orthorhombic ZrGeSSe3 [Cmc2_1, no. 36], two-dimensional crystal, 1-layer-thick film | DFT-r2SCAN | ionization potential (IP): 5.37 eV
(010)-oriented monoclinic ZnCu2SiS3Se surface [Cm, no. 8], 11.1 Å thick layer | DFT-PBEsol | ionization potential (IP): 5.59 eV
(11-20)-oriented trigonal ordered CaAuAs0.5Sb0.5 surface [P3m1, no. 156], 4.5 Å thick layer | DFT-HSE06 | ionization potential (IP): 3.97 eV
Na3ScBr6 [P-31c], (0001) surface, 12.9 Å film | DFT-r2SCAN | ionization potential (IP): 7.92 eV
SrAg2GeS4 [Pmn21], (010) surface, 13.0 Å film | r2SCAN+rVV10 | ionization potential (IP): 5.80 eV
(110)-oriented tetragonal B2PAs surface [I-42d, no. 122], 8.2 Å thick layer | TASK | ionization potential (IP): 5.50 eV
TaMoSe3Te, sheet | DFT-HSE06 | ionization potential (IP): 5.57 eV
(001)-oriented monoclinic NbAl2KO6 surface [C2/c, no. 15], 5.7 Å thick layer | DFT-r2SCAN | ionization potential (IP): 6.26 eV
ScInSe2 [R-3m], (11-20) surface, 9.6 Å film | DFT-HSE06 | ionization potential (IP): 4.33 eV
IrBiSe [P213], (001) surface, 12.6 Å film | DFT-HSE06 | ionization potential (IP): 4.93 eV
(010)-oriented monoclinic BiSrO2Br surface [P2_1/m, no. 11], 4.2 Å thick layer | DFT-r2SCAN | ionization potential (IP): 6.27 eV
CsNaPH [P3m1], (11-20) surface, 10.2 Å film | DFT-r2SCAN | ionization potential (IP): 2.88 eV
AgCdInSe3 [Cm], (010) surface, 10.7 Å film | DFT-PBEsol | ionization potential (IP): 5.46 eV
Sc3AlN4 [Pmmn], (010) surface, 11.1 Å film | DFT-PBEsol | ionization potential (IP): 3.81 eV
(11-20)-oriented rhombohedral ordered Mg0.4Cd0.6S surface [R-3m, no. 166], 7.5 Å thick layer | PBEsol+D3(BJ) | ionization potential (IP): 5.14 eV
Fe2Ga2S5 [P-3m1], sheet, 1 layer | v2-sregTM (remark: not the ground state) | ionization potential (IP): 4.35 eV
rhombohedral LaFAt2 [R3m, no. 160], two-dimensional crystal, layer count 4 | rVV10 (remark: doubtful: the result may have an error that comes from the set-up or the analysis) | ionization potential (IP): 5.75 eV
MgBiS2Br, (100) film, about 13 Å thick (on the ordered crystal's own axes), with La for the outermost Bi | MS-PBEl | ionization potential (IP): 3.63 eV
(11-20)-oriented rhombohedral In4HgAs4Se surface [R3m, no. 160], 8.6 Å thick layer | HISS | ionization potential (IP): 5.71 eV
(100)-oriented tetragonal ordered GaP0.2As0.8 surface [I-4m2, no. 119], 6.0 Å thick layer | DFT-PBEsol | ionization potential (IP): 5.05 eV
(110)-oriented tetragonal CdSiN2 surface [I-42d, no. 122], 6.7 Å thick layer | HISS+SOC | ionization potential (IP): 6.48 eV
Ga2TeS, sheet | DFT-HSE06 (remark: doubtful) | ionization potential (IP): 5.31 eV
Ca2ZnNAs [P21/m], (010) surface, 7.6 Å film | DFT-HSE06 | ionization potential (IP): 4.15 eV
(100)-oriented orthorhombic AuRbS2 surface [Cmcm, no. 63], 5.7 Å thick layer | DFT-r2SCAN | ionization potential (IP): 4.15 eV
(010)-oriented orthorhombic ZnCdMgS3 surface [Imm2, no. 44], 7.9 Å thick layer | DFT-HSE06 | ionization potential (IP): 6.73 eV
(100)-oriented tetragonal CrBa2O3F surface [P4/nmm, no. 129], 5.9 Å thick layer | DFT-HSE06 | ionization potential (IP): 3.37 eV
(11-20)-oriented rhombohedral ordered Mg0.4Zn0.6S0.8Te0.2 surface [R3m, no. 160], 3.9 Å thick layer | HSE12+SOC | ionization potential (IP): 6.56 eV
Al5P2As2Sb [R3m], (11-20) surface, 6.0 Å film | DFT (LDA) | ionization potential (IP): 5.24 eV
rhombohedral Bi2PoSe2 [R3m, no. 160], two-dimensional crystal, 1-layer-thick film | r2SCAN+rVV10 (remark: doubtful) | ionization potential (IP): 6.14 eV
(101)-oriented tetragonal HgAg2Br4 surface [I-42m, no. 121], 5.4 Å thick layer | DFT-r2SCAN | ionization potential (IP): 6.70 eV
Sn3S4Se2, two-dimensional crystal | DFT-PBEsol | ionization potential (IP): 6.15 eV
(100)-oriented tetragonal ordered Mg0.6Hg0.4Se surface [I-4m2, no. 119], 8.5 Å thick layer | DFT-PBEsol | ionization potential (IP): 5.61 eV